Calculated properties

Q: What does r²SCAN+rVV10 with HSE06 band edges give for a film of B2 ErMg(111) on orthorhombic OsAs$_2$(010) (remark: this method failed a lab check: a barrier's change between two metals on one substrate; 4f levels left out)?
A: The electron injection barrier is 0.31 eV and the hole injection barrier is 0.94 eV.

Q: What does r²SCAN+rVV10 with HSE06 band edges give for a film of rhombohedral PdCoO$_2$(0001) on trigonal GeO$_2$(10$\bar{1}$1) (remark: this method failed a lab check: a barrier's change between two metals on one substrate)?
A: The electron injection barrier is 1.08 eV and the hole injection barrier is 4.35 eV.

Task: estimate the r²SCAN+rVV10 with HSE06 band edges result for a film of cubic ScPt$_3$(100) on hexagonal BeO(10$\bar{1}$0) (remark: this method failed a lab check: a barrier's change between two metals on one substrate).
Answer: electron injection barrier 5.12 eV and hole injection barrier 4.47 eV

Q: What does r²SCAN with HSE06 band edges give for the NbB–Ga$_2$AsSb(001) interface (remark: this method failed its lab check)?
A: The electron injection barrier is 0.28 eV and the hole injection barrier is 0.13 eV.

Task: estimate the r²SCAN+rVV10 with HSE06 band edges result for the Fe(110)–SnO$_2$(110) interface.
Answer: electron injection barrier -0.35 eV

Task: estimate the r²SCAN+rVV10 with HSE06 band edges result for the Y(0001)–zinc blende-structured SiC(110) interface.
Answer: electron injection barrier 0.75 eV

Task: estimate the hybrid DFT (HSE06) result for O_As substitutional defect at the interface between TiN(001) and In$_{0.5}$Ga$_{0.5}$As(001) (1.44×10¹⁴/cm²) (remark: the Fermi level reaches a band edge; an idealized interface; the same calculation in r2SCAN failed its lab check on Si and Ge).
Answer: n-type Schottky barrier Φ$_{Bn}$ -0.49 eV and Schottky barrier height for holes 1.12 eV

Q: What does r²SCAN+rVV10 with HSE06 band edges give for a film of orthorhombic SrNbO$_3$(010) on cubic BaO(100) (remark: this method failed a lab check: a barrier's change between two metals on one substrate)?
A: The electron injection barrier is -0.02 eV and the hole injection barrier is 3.24 eV.

Q: What does r²SCAN+rVV10 with HSE06 band edges give for a film of rhombohedral Sb(0001) on α-CdP$_2$(100) (remark: this method failed a lab check: a barrier's change between two metals on one substrate)?
A: The electron injection barrier is 1.41 eV and the hole injection barrier is 0.70 eV.
Experiment gives Sb on CdP2 a Schottky barrier for electrons of 0.94 eV (single crystal, 2e+16 carriers per cm³, n-type, metal deposited in vacuum, cleaved surface).

Q: What does r²SCAN with hybrid band edges give for amorphous P0.6Zr0.4O2.3 on 4H-SiC (remark: a learned potential made the glass; this method failed a lab check: barrier for electrons)?
A: The conduction band offset (P$_{0.6}$Zr$_{0.4}$O$_{2.3}$ relative to 4H-SiC) is 2.052 eV.

Task: estimate the r²SCAN+rVV10 with HSE06 band edges result for the Zn(0001)–CaZrO$_3$(001) interface.
Answer: electron injection barrier 1.72 eV

Task: estimate the r²SCAN with HSE06 band edges result for the Nb$_4$N$_5$–Ga$_2$AsP(110) interface (remark: this method failed its lab check).
Answer: electron injection barrier 1.22 eV and hole injection barrier 0.59 eV

Q: What does r²SCAN+rVV10 with HSE06 band edges give for a film of monoclinic CoGe(001) on tetragonal AlInP$_2$(001) [zincblende (100)] (remark: this method failed a lab check: a barrier's change between two metals on one substrate)?
A: The electron injection barrier is 1.21 eV and the hole injection barrier is 0.98 eV.

Q: What does r²SCAN+rVV10 with HSE06 band edges give for ML GaS on an Ag(100) electrode (remark: this method failed a lab check: a barrier's change between two contacts, against spectra)?
A: The electron injection barrier is 0.423 eV and the hole injection barrier is 2.852 eV.

Q: What does r²SCAN with HSE06 band edges give for ZrB12 on BAs(001) (remark: this method failed its lab check)?
A: The electron injection barrier is 0.83 eV and the hole injection barrier is 0.94 eV.

Q: What does r²SCAN with HSE06 band edges give for the Cd–AlP(110) interface (remark: this method failed a lab check: a barrier's change between two contacts on one III–V crystal; this method failed a lab check: a barrier's change between two nitrides or other such compounds on Si or Ge)?
A: The electron injection barrier is 0.84 eV and the hole injection barrier is 1.42 eV.